DFT results

| Compound | Space group | System | Method | Remark | Result |
|---|---|---|---|---|---|
| Mo2C | Pbcn | Fe migration by the vacancy mechanism, on Mo's site, paired with a vacancy of Mo, axes a < c < b, rich limits set by the pure elements or spontaneous vacancies, ignoring other compounds | optB86b-vdW on r2SCAN geometries | the same calculation in r2SCAN missed its lab check; diffusion in real samples may be far faster | activation energy of diffusion with equilibrium vacancies (Mo-rich) 5.01 eV; activation energy of diffusion with equilibrium vacancies (C-rich) 4.73 eV |
| cubic RuSi (ruthenium monosilicide) | Pm-3m, #221 | Ag diffusing by the vacancy mechanism, on Ru's site, paired with a vacancy of Ru, rich limits set by the pure elements or spontaneous vacancies, ignoring other compounds | r2SCAN | this method missed its lab check; may not be converged with the cell's size; an upper bound; diffusion in real samples may be far faster | activation energy of diffusion with equilibrium vacancies (Ru-rich) 4.47 eV; activation energy of diffusion with equilibrium vacancies (Si-rich) 4.20 eV |
| hexagonal NbSi2 (niobium disilicide) | P6222, #180 | Rh diffusing by the vacancy mechanism, on Si's site, paired with a vacancy of Si, rich limits set by the pure elements or spontaneous vacancies, ignoring other compounds | PBEsol on r2SCAN geometries | the same calculation in r2SCAN missed its lab check; diffusion in real samples may be far faster | activation energy of diffusion with equilibrium vacancies (Nb-rich) 2.30 eV; activation energy of diffusion with equilibrium vacancies (Si-rich) 3.29 eV |
| cubic PtAl2 (platinum dialuminide) | Fm-3m, #225 | Mg diffusing by the vacancy mechanism, on Al's site, paired with a vacancy of Al, rich limits set by the pure elements or spontaneous vacancies, ignoring other compounds | RPBE on r2SCAN geometries | the same calculation in r2SCAN missed its lab check; diffusion in real samples may be far faster | activation energy of diffusion with equilibrium vacancies (Pt-rich) 1.59 eV; activation energy of diffusion with equilibrium vacancies (Al-rich) 2.91 eV |
| ZrB2 | P6/mmm | Sc migration by the vacancy mechanism, on Zr's site, paired with a vacancy of Zr, rich limits set by the pure elements or spontaneous vacancies, ignoring other compounds | PBEsol on r2SCAN geometries | the same calculation in r2SCAN missed its lab check; may not be converged with the cell's size; diffusion in real samples may be far faster | activation energy of diffusion with equilibrium vacancies (Zr-rich) 11.91 eV; activation energy of diffusion with equilibrium vacancies (B-rich) 8.67 eV |
| hexagonal MoP (molybdenum phosphide) | P-6m2, #187 | Cr diffusing by the vacancy mechanism, on Mo's site, paired with a vacancy of Mo, rich limits set by the pure elements or spontaneous vacancies, ignoring other compounds | PBEsol on r2SCAN geometries | the same calculation in r2SCAN missed its lab check; diffusion in real samples may be far faster | activation energy of diffusion with equilibrium vacancies (Mo-rich) 6.49 eV; activation energy of diffusion with equilibrium vacancies (P-rich) 4.97 eV |
| cubic AuAl2 (purple plague) | Fm-3m, #225 | Ga diffusing by the vacancy mechanism, on Al's site, paired with a vacancy of Al, rich limits set by the pure elements or spontaneous vacancies, ignoring other compounds | r2SCAN | this method missed its lab check; diffusion in real samples may be far faster | activation energy of diffusion with equilibrium vacancies (Au-rich) 2.21 eV; activation energy of diffusion with equilibrium vacancies (Al-rich) 2.93 eV |